Calculated properties

| Crystal | Space group | System | Theory | Remark | Result |
|---|---|---|---|---|---|
| DyPS4 | I4_1/acd, no. 142 | v(Dy) center, Wyckoff position 8a (0, 0.25, 0.38) | r2SCAN with HSE06 band edges | further charges may be stable | emission width at 300 K (electron capture at charge +1) 0.54 eV |
| 2H-YCuO2 | P63/mmc | Mg on Cu's site | r2SCAN with HSE06 band edges | - | transition level above valence band (+1/0) 2.51 eV; transition level below conduction band (+1/0) 1.44 eV; transition level above valence band (0/-1) 2.60 eV; transition level below conduction band (0/-1) 1.35 eV; transition level above valence band (-1/-3) 3.43 eV; transition level below conduction band (-1/-3) 0.52 eV |
| Sr3GeO5 | P4/ncc, no. 130 | Cl(O) center, Wyckoff position 4c at (0.25, 0.25, 0.29), growth conditions giving the defect its lowest formation energy | r2SCAN with HSE06 band edges | further charges may be stable | formation energy with Fermi level in mid gap -0.18 eV |
| KZn4P3 | R-3m | interstitial H | DD-RSH-CAM | - | transition level above valence band (+1/-1) 1.07 eV; transition level below conduction band (+1/-1) 0.35 eV |
| Si2N2O (disilicon dinitride oxide) | - | Co(i) migration, orthorhombic, net charge 0, unpaired electrons: 1 | DFT (r2SCAN) | this method missed its lab check | migration barrier (along [0 0 1]) 0.64 eV |
| Cu3POSe3 | Cm, no. 8 | F(O) center | r2SCAN with HSE06 band edges | - | transition level above valence band (+1/-1) 0.21 eV; transition level below conduction band (+1/-1) 1.05 eV |
| FeCl2·2H2O | C2/m | (110) surface, ending in H over ClO | r2SCAN+U+rVV10 | - | outer atoms move out from slab middle (H) -0.28 Å |
| LiTbGe | P-62m, no. 189 | dilute limit of Au doping | DFT (r2SCAN) | it replaces Ge; with a chemical potential of -2.46 eV for the replaced atom | heat of solution from its element -1.84 eV |
| CuAu-I ordered InGaAs2 | - | As(In) center, under the most favorable growth conditions for the defect | r2SCAN+rVV10 with HSE06 band edges | further charges may be stable | formation energy with Fermi level at valence band top (charge +2) 0.55 eV; formation energy with Fermi level at valence band top (charge +1) 0.78 eV; formation energy with Fermi level at valence band top (charge 0) 1.37 eV |
| C10H8N6Se2Zn | Cmce, no. 64 | (130) slab, outermost layer H, subsurface H (out of HSe), C (out of C4H2N), C, CH (out of C4H2N), H, N, HSe, C3HN (out of C4H2N), N, C, C2H2N (out of C4H2N), H, N, Zn, N and HSe, from the bulk band edges | hybrid DFT (HSE06) | - | electron affinity 2.92 eV |
| LaLuO3 | Pnma | neutral O vacancy, site 8d at 0.2 0.56 0.69, O-rich | DFT (r2SCAN) | - | unrelaxed formation energy 6.96 eV; change of net moment 0.0 μB |
| BiRhO3 | Pnma, no. 62 | v(Bi) center | r2SCAN with HSE06 band edges | further charges may be stable | unpaired electrons (charge -2) 1; unpaired electrons (charge -3) 0.00 |
| Ti5Te4 | I4/m | (110) surface, ending in Te over Ti | DFT (r2SCAN) | - | surface energy 0.31 J/m² |
| GaAl2Te3 | C2/m, no. 12 | - | r2SCAN+rVV10 | - | energy of formation -0.43 eV per atom |
| Sn4Se3S | Pm, no. 6 | (10-1) slab, outermost layer Sn, subsurface Sn and Se, from the bulk band edges | hybrid DFT (HSE06) | - | ionization potential 4.69 eV |
| zincblende zinc selenide | - | N(Se)–v(Se) pair | hybrid DFT (HSE06) | - | binding energy (positive if they attract) (Fermi level at the valence band's top) 0.87 eV; binding energy (positive if they attract) (Fermi level at mid-gap) 0.87 eV; binding energy (positive if they attract) (Fermi level at the conduction band's bottom) 0.30 eV; binding energy (positive if they attract) (between neutral defects) 1.49 eV |
| Rh2WO6 | P42/mnm | (100) surface, ending in 3 O over Rh2W | DFT (r2SCAN) | - | tensile surface stress averaged over directions 0.1 N/m |
| Ga4GeSb2Te | I-42m, no. 121 | v(Ga) center | DD-RSH-CAM | - | transition level above valence band (-2/-3) 0.66 eV; transition level below conduction band (-2/-3) 0.26 eV |
| wurtzite gallium nitride | - | In(Ga)–Ga(i) pair | hybrid DFT (HSE06) | the host may rearrange around In_Ga–Ga_i(-1) | binding energy (positive if they attract) (In_Ga(0) + Ga_i(+1) + 2 e⁻ → In_Ga–Ga_i(-1)) 0.20 eV |
| BaTi6O13 (barium hexatitanate) | P-1, no. 2 | (111) slab, outermost layer O, subsurface 2 O and Ti | DFT (r2SCAN) | - | tensile surface stress averaged over directions -0.3 N/m |
| Se2O5 (diselenium pentoxide) | P2_1/c, no. 14 | (100) slab, outermost layer 2 O, subsurface 3 O | r2SCAN+rVV10 | - | outer atoms move out from slab middle (O) 0.04 Å |
| GdH3 (gadolinium trihydride) | P-3c1, no. 165 | (10-11) slab, outermost layer 2 H, subsurface H and Gd | DFT (r2SCAN) | - | moment within spheres of topmost atoms (Gd) 6.82 μB |
| Ag2SnTeSe2 | Cmc2_1, no. 36 | (100) slab, outermost layer AgSe, subsurface SnTe | r2SCAN+rVV10 | - | outer atoms move out from slab middle (Se) 0.05 Å; outer atoms move out from slab middle (Ag) -0.62 Å |
| Ba3MnSn2O9 | P-3m1 | (0001) surface, ending in BaO3 over Mn and, on the other side, ending in Sn over BaO3 | r2SCAN+U | - | mean surface energy 1.65 J/m²; filled surface states above valence top 0.19 eV; empty surface states below conduction bottom 0.27 eV; mean tensile surface stress averaged over directions -0.4 N/m |
| HfZrO4 (HZO) | Pc, no. 7 | Mg(Hf)–Y(Zr) pair, long-range-ordered alloy | hybrid DFT (HSE06) | the host may rearrange around Mg_Hf–Y_Zr(+1); the host may rearrange around Mg_Hf(+1); a lower state of Mg_Hf(+1) may be missing; the host may rearrange around Y_Zr(+1) | binding energy (positive if they attract) (Fermi level at the host's own trapped hole's level) 0.70 eV |
| BiRhS | P2_13, no. 198 | N(S) center | r2SCAN with HSE06 band edges | - | transition level above valence band (+1/0) 0.40 eV; transition level below conduction band (+1/0) 0.54 eV; transition level above valence band (0/-1) 0.47 eV; transition level below conduction band (0/-1) 0.47 eV |
| W0.625Cr0.375Te2 | P63/mmc | random alloy | r2SCAN+rVV10 | - | mean sizes of spin moments in atomic spheres (W) 0.06 μB; mean sizes of spin moments in atomic spheres (Cr) 2.62 μB |
| GaAs (gallium arsenide) | F-43m, no. 216 | Mn(i) migration, zinc-blende, singly positive, unpaired electrons: 4 | DFT (r2SCAN) | - | migration barrier (in all three dimensions) 0.32 eV |
| β-Si3N4 | P63/m | C on N's site next to Ti on Si's site | hybrid DFT (HSE06) | - | net spin moment (charge +1) 0 μB; net spin moment (charge 0) 1 μB; net spin moment (charge -1) 0 μB; net spin moment (charge -2) 1 μB |
| Mg3ZnSe4 | P-43m | Zn on Se's site | hybrid DFT (HSE06) | - | transition level above valence band (+4/+2) 0.44 eV; transition level below conduction band (+4/+2) 2.81 eV; transition level above valence band (+2/+1) 2.02 eV; transition level below conduction band (+2/+1) 1.23 eV; transition level above valence band (+1/0) 2.16 eV; transition level below conduction band (+1/0) 1.09 eV |
| Sm(SeO3)Cl | Pnma, no. 62 | Hf(Sm) center | r2SCAN with HSE06 band edges | further charges may be stable; 4f levels left out | transition level above valence band (+1/-1) 3.90 eV; transition level below conduction band (+1/-1) 2.14 eV |
| CdZnTe2 | R3m, no. 160 | (01-18) slab, outermost layer CdZnTe, subsurface Te, from the bulk band edges | r2SCAN+rVV10 | - | ionization potential 5.26 eV |